r2SCAN meta-GGA gives Ca6Cu2Ga (space group Immm) a N(E$_{F}$) of 0.66 per eV per atom.

r2SCAN meta-GGA predicts that Ru$_{4}$Si$_{3}$ (space group Pnma, no. 62) has a N(E$_{F}$) of 0.39 per eV per atom.

r²SCAN+U predicts that Sr$_{4}$ScMoO$_{8}$ (space group P2/m, no. 10) has a largest spin magnetic moment in an atom-centered sphere of 0.52 μB.

r²SCAN+rVV10 gives NaUI4 (space group C2/m) an average QTAIM atomic volume of Na of 10.0 Å³, an average QTAIM atomic volume of U of 24.0 Å³ and an average QTAIM atomic volume of I of 52.8 Å³.

r2SCAN meta-GGA gives Ni$_{5}$CuGa$_{4}$ (space group P4/mmm, no. 123) a theoretical band gap of 0.0 eV.

r2SCAN meta-GGA gives TiPd$_{14}$Cu (space group P4/mmm, no. 123) a smallest palladium–palladium separation d$_{min}$ of 2.70 Å, a minimum titanium–palladium bond distance d$_{min}$ of 2.70 Å and a minimum palladium–copper bond distance d$_{min}$ of 2.71 Å.

r2SCAN meta-GGA gives Ba$_{2}$CuAmO$_{6}$ (space group I4/mmm, no. 139) a minimum copper–oxygen bond distance d$_{min}$ of 1.94 Å, a minimum americium–oxygen bond distance d$_{min}$ of 1.99 Å and a minimum barium–oxygen bond distance d$_{min}$ of 2.88 Å.

r²SCAN+rVV10 predicts that HgInGaSe$_{4}$ (space group I$\bar{4}$, no. 82) has a ⟨q$_{Bader}$⟩(Hg) of 0.40 e, a ⟨q$_{Bader}$⟩(In) of 1.12 e, a ⟨q$_{Bader}$⟩(Ga) of 1.06 e and a ⟨q$_{Bader}$⟩(Se) of -0.65 e.

r2SCAN meta-GGA predicts that Pt$_{6}$AuZn (space group P4/mmm, no. 123) has a V/N of 15 A^3/atom.

r²SCAN+rVV10 predicts that Tl$_{2}$In$_{3}$Br$_{5}$ (space group C2/m, no. 12) has a theoretical lowest direct bandgap including spin-orbit interaction of 1.43 eV.

r²SCAN+rVV10 predicts that C$_{8}$H$_{7}$Cl$_{2}$N$_{3}$S (space group P$\bar{1}$, no. 2) has a formation energy per atom of 0.0 eV/atom.

r2SCAN meta-GGA gives BaIrSn$_{5}$ (space group P4/mmm, no. 123) a N(E$_{F}$) of 0.28 per eV per atom.

r²SCAN+rVV10 gives AuSbS$_{3}$ (space group P2$_{1}$/c, no. 14) an effective mass of electrons of 0.41 mₑ.

r2SCAN meta-GGA predicts that CePuAl$_{4}$ (space group F$\bar{4}$3m, no. 216) has a theoretical band gap of 0.0 eV.

r²SCAN shifted to the HSE06 gap predicts that RbK3(SeO4)2 (space group P-3m1) has a long-wavelength refractive index of 1.57, a high-frequency dielectric constant of 2.47, a refractive index n (λ = 589 nm) of 1.58, a Δn (long-wavelength limit) of 0.021, an optical birefringence at 589 nm of 0.022 and a V$_{d}$ of 58.

r2SCAN meta-GGA predicts that Li$_{11}$GeAs$_{5}$ (space group Cm, no. 8) has a minimum germanium–arsenic bond distance d$_{min}$ of 2.42 Å, a minimum lithium–arsenic bond distance d$_{min}$ of 2.47 Å and a smallest lithium–lithium separation d$_{min}$ of 2.59 Å.

r²SCAN+rVV10 gives CsSiTe$_{3}$ (space group Cc, no. 9) an average QTAIM atomic volume of Cs of 40.0 Å³, an average QTAIM atomic volume of Si of 15.8 Å³ and an average QTAIM atomic volume of Te of 44.9 Å³.

r2SCAN meta-GGA predicts that Ti$_{3}$Mn$_{4}$Al (space group P4/mmm, no. 123) has a maximum ρλ over the transport axes of 160 ×10⁻¹⁶ Ω m².

HSE06 hybrid DFT predicts that K6CdO4 (space group P63mc) has a theoretical band gap of 3.0 eV.

r2SCAN meta-GGA predicts that FeNi$_{6}$Pd (space group P4/mmm, no. 123) has an absorptive part of the interband relative permittivity at 0.5 eV of 72, an absorptive part of the interband relative permittivity at 0.75 eV of 40, an absorptive part of the interband relative permittivity at 1 eV of 42, an absorptive part of the interband relative permittivity at 1.25 eV of 38, an absorptive part of the interband relative permittivity at 1.5 eV of 30 and an absorptive part of the interband relative permittivity at 2 eV of 26.

r2SCAN meta-GGA predicts that TbHSe (space group P$\bar{6}$m2, no. 187) has an average QTAIM atomic volume of Tb of 15.5 Å³, an average QTAIM atomic volume of H of 7.5 Å³ and an average QTAIM atomic volume of Se of 27.3 Å³.

r2SCAN meta-GGA gives Sc$_{4}$FePt$_{3}$ (space group P4/mmm, no. 123) a Sc-3d N(E$_{F}$) per eV per Sc atom of 0.48, a Fe-3d N(E$_{F}$) per eV per Fe atom of 1.77 and a Pt-5d N(E$_{F}$) per eV per Pt atom of 0.19.

r²SCAN + SOC gives C4N2S2BrCl (space group Pnma) a r2SCAN band gap with spin-orbit coupling of 1.75 eV.

r²SCAN + SOC gives C$_{13}$H$_{12}$ClNO$_{2}$ (space group P$\bar{1}$, no. 2) a magnitude of the valence-band spin splitting of 0.00 meV, a linear-in-k valence-band spin-splitting parameter of 0.00 eV Å, a conduction-band spin splitting of 0.00 meV and a conduction-band spin-splitting constant α of 0.00 eV Å.

r²SCAN+U gives Li$_{4}$CrO$_{4}$ (space group Cmcm, no. 63) an effective hole mass along the crystallographic c axis of 2.3 mₑ, a hole effective mass along [100] of 3.8 mₑ and a hole effective mass along the b axis of 13 mₑ.

r²SCAN+rVV10 predicts that La$_{4}$O (space group Pm$\bar{3}$m, no. 221) has a ⟨q$_{Bader}$⟩(La) of 0.36 e and a ⟨q$_{Bader}$⟩(O) of -1.46 e.

r2SCAN meta-GGA predicts that Ba$_{2}$ZnF$_{6}$ (space group I4/mmm, no. 139) has a m$_{e}$* (DOS) of 0.60 mₑ, a N$_{C}$ (300 K) of 1.2e+19 cm^-3, an energy difference between the first and second conduction bands of 1.28 eV, a hole effective mass of 4.7 mₑ, a DOS effective mass m*$_{DOS}$ (holes) of 11 mₑ and a N$_{V}$ (300 K) of 9.2e+20 cm^-3.

r2SCAN meta-GGA predicts that ZrAuAl (space group P63mc) has a N(E$_{F}$) with SOC of 0.26 per eV per atom.

r2SCAN meta-GGA predicts that Bi$_{2}$TeO$_{6}$ (space group P2$_{1}$/c, no. 14) has a B/G of 1.43, a compressional wave velocity of 2.86 km/s, a S-wave velocity V$_{S}$ of 1.72 km/s, a Debye-averaged speed of sound of 1.90 km/s, a Debye temperature of 224 K and a glass limit of κ$_{lat}$ of 0.55 W/(m K).

r2SCAN meta-GGA predicts that TiRh$_{5}$Zn$_{2}$ (space group I4/mmm, no. 139) has a real part of the relative permittivity at 633 nm of -4.0 and an imaginary dielectric function ε$_{2}$(633 nm) of 40.

r2SCAN meta-GGA predicts that Mg$_{4}$In$_{4}$Ga (space group I4/mmm, no. 139) has an absorptive part of the interband relative permittivity at 3 eV of 5.2 and an absorptive part of the interband relative permittivity at 5 eV of 0.98.

r²SCAN+rVV10 shifted to the HSE06 gap predicts that La$_{2}$GeS$_{5}$ (space group P2$_{1}$/c, no. 14) has a long-wavelength refractive index of 2.46, a high-frequency dielectric constant of 6.04, a refractive index n (λ = 589 nm) of 2.61, a Δn (long-wavelength limit) of 0.066, an optical birefringence at 589 nm of 0.085 and a V$_{d}$ of 12.